Y2CuGe4O12 (P-1); r2SCAN+U+rVV10 (remark: the magnetic order is undecided); total magnetic moment per atom: 0.05 μB/atom
WMn3B4 (Pm); r2SCAN; total magnetic moment per atom: 0.90 μB/atom
Ba4OF6 (P-42m); r2SCAN; total magnetic moment per atom: 0.00 μB/atom
TlYTe4 (P4/nbm); r2SCAN+rVV10; total magnetic moment per atom: 0.00 μB/atom
Ag2HgSiTe4 (I-4); r2SCAN; total magnetic moment per atom: 0.00 μB/atom
PbSc2O2 (I4/mmm); r2SCAN; total magnetic moment per atom: 0.00 μB/atom
PuBr2Cl2 (Cmmm); r2SCAN+D4 (remark: the magnetic order is undecided); total magnetic moment per atom: 0.80 μB/atom
MnAu (P4/mmm); r2SCAN; total magnetic moment per atom: 0.00 μB/atom
C15 LaOs2 (Fd-3m); revTPSS; total magnetic moment per atom: 0.00 μB/atom
MnPtAl (P63/mmc); r2SCAN; total magnetic moment per atom: 1.34 μB/atom
Sr6BiO8 (Fm-3m); r2SCAN (remark: the magnetic order is undecided); total magnetic moment per atom: 0.04 μB/atom
Ca6MnN5 (P63/mcm); r2SCAN; total magnetic moment per atom: 0.00 μB/atom
HfTi3C4 (R-3m); r2SCAN; total magnetic moment per atom: 0.00 μB/atom
Ba3Br4Cl2 (P1); r2SCAN; total magnetic moment per atom: 0.00 μB/atom
TbFe4Al8 (I4/mmm); r2SCAN (remark: 4f moments left out); total magnetic moment per atom: 0.54 μB/atom
SrMn2F6 (Pbcn); r2SCAN+U; total magnetic moment per atom: 0.00 μB/atom
LiSrCl3 (Pnma); r2SCAN; total magnetic moment per atom: 0.00 μB/atom
Ca2TaMoO6 (P21/c); r2SCAN+U; total magnetic moment per atom: 0.00 μB/atom
chalcopyrite CdSnAs2; r2SCAN+rVV10; total magnetic moment per atom: 0.00 μB/atom
ZrNbCu (P4/nmm); r2SCAN; total magnetic moment per atom: 0.00 μB/atom
C4S2F12 (P21/c); r2SCAN+D4; total magnetic moment per atom: 0.00 μB/atom
HfZn3Ga3 (R-3m); r2SCAN; total magnetic moment per atom: 0.00 μB/atom
2H-NbSe2; r2SCAN+rVV10 (remark: the magnetic order is undecided); total magnetic moment per atom: 0.29 μB/atom
MgHgZn2Te4 (I-42m); r2SCAN+rVV10; total magnetic moment per atom: 0.00 μB/atom
CaZnPb (P63/mmc); r2SCAN; total magnetic moment per atom: 0.00 μB/atom
Nb4GaC2 (Cmcm); r2SCAN; total magnetic moment per atom: 0.00 μB/atom
Sr5(BO3)3Br (C2221); r2SCAN; total magnetic moment per atom: 0.00 μB/atom
BaAs2 (Pc); r2SCAN+rVV10; total magnetic moment per atom: 0.00 μB/atom
GdCuO2 (R-3m); r2SCAN+U+rVV10; total magnetic moment per atom: 0.00 μB/atom
LiCaPO4 (P61); r2SCAN; total magnetic moment per atom: 0.00 μB/atom
V2SiC (P63/mmc); r2SCAN; total magnetic moment per atom: 0.00 μB/atom
NiRh (P4/mmm); r2SCAN; total magnetic moment per atom: 0.94 μB/atom